r²SCAN run on Zr6RhIn (R-3) finished: electric field gradient (EFG) V_zz at indium nuclei = 0.37 ×10²¹ V/m², η_Q(In) = 0.00, modulus of the indium nuclear quadrupole coupling e²Qq/h = 6.91 MHz, highest In NQR frequency = 1.15 MHz
r2SCAN with spin–orbit coupling run on Cs2Mo5O16 (C2/c) finished: r²SCAN bandgap including SOC = 3.33 eV
HSE06 run on KCaAs (P4/nmm) finished: calculated minimum vertical gap between the valence and conduction bands = 2.34 eV, bandgap calculated with spin–orbit coupling (SOC) = 2.13 eV
r2SCAN+rVV10 run on AlPTe4 (P-42c) finished: electric field gradient (EFG) V_zz at aluminum nuclei = -1.01 ×10²¹ V/m², η_Q(Al) = 0.77, modulus of the aluminum nuclear quadrupole coupling e²Qq/h = 3.57 MHz, highest Al NQR frequency = 0.979 MHz, electric field gradient (EFG) V_zz at phosphorus nuclei = -0.51 ×10²¹ V/m², η_Q(P) = 0.02